{"compound": "TiTaNbC3(010)", "space_group": "Imm2", "system": "4.4 Å thick film", "method": "PBEsol", "mean nearest-neighbour distance [Å]": 2.123, "height difference between the highest and lowest nuclei in the film [Å]": 2.334, "shortest nearest-neighbor distance [Å]": 2.094}
{"compound": "HfTiSi4", "space_group": "P2/c", "method": "SevenNet-0 (machine-learned potential)", "E_f [eV atom⁻¹]": -0.57}
{"compound": "NiIn2(101)", "space_group": "I4/mcm", "system": "10.5 Å thick film", "method": "PBE", "mean nearest-neighbour distance [Å]": 2.644, "height difference between the highest and lowest nuclei in the film [Å]": 9.133, "shortest nearest-neighbor distance [Å]": 2.586}
{"compound": "In3AlP4", "space_group": "I-42m", "method": "SevenNet-l3i5 (machine-learned potential)", "E_f [eV atom⁻¹]": -0.34}
{"compound": "InGaPAs", "space_group": "Pmm2", "system": "Sn substituting for In, 25% Sn", "method": "PBE", "unit cell dimension a [Å]": 4.146, "unit-cell parameter b [Å]": 4.160, "unit-cell edge length c [Å]": 5.917, "average bond length at the dopant site (4 nearest neighbors) [Å]": 2.649, "change in cell volume per atom [%]": 2.010}
{"compound": "AgCuAl2O4", "space_group": "P-6m2", "system": "V_Ag^0 defect, 32-atom supercell, elemental reference states", "method": "PBE", "formation energy E_f [eV]": 0.70}
{"compound": "GaAlN2(11-20)", "space_group": "P3m1", "system": "9.4 Å thick film", "method": "PBE", "calculated lowest direct bandgap [eV]": 2.409}
{"compound": "rock-salt KCl", "space_group": "Fm-3m", "system": "(001) surface, 9.3 Å film", "method": "PBE+D3(BJ)", "ionization potential [eV]": 6.21, "measured": "KCl (Fm-3m): ionisation energy = 8.72 eV (photoelectric threshold)"}
{"compound": "TaNbC2", "space_group": "R-3m", "method": "PBE", "unit cell dimension a [Å]": 3.168, "unit-cell edge length c [Å]": 15.53}
{"compound": "AlInGa2Zn2O8", "space_group": "Pm", "method": "LDA", "E_f [eV atom⁻¹]": -2.22}
{"compound": "K2AgTaS4(010)", "space_group": "Fddd", "system": "6.8 Å thick film", "method": "LDA", "ionization potential [eV]": 5.07}
{"compound": "rock-salt ScSe", "space_group": "Fm-3m", "method": "PBEsol", "E_f [eV atom⁻¹]": -1.68}
{"compound": "PtSeTe", "space_group": "P3m1", "system": "(11-20) surface, 5.9 Å film", "method": "MACE-MPA-0 (machine-learned potential)", "surface energy [J/m^2]": 0.66}
{"compound": "NaCuSe(100)", "space_group": "P4/nmm", "system": "4.0 Å thick film", "method": "r2SCAN", "surface energy [J/m^2]": 0.46}
{"compound": "GaAlTe2", "space_group": "P3m1", "system": "ultrathin sheet, 2-layer", "method": "PBE+D3(BJ)", "ionization potential [eV]": 5.17}
{"compound": "LaCo2Ge(11-20)", "space_group": "R-3m", "system": "8.1 Å thick film", "method": "vdW-DF", "work function φ [eV]": 3.10}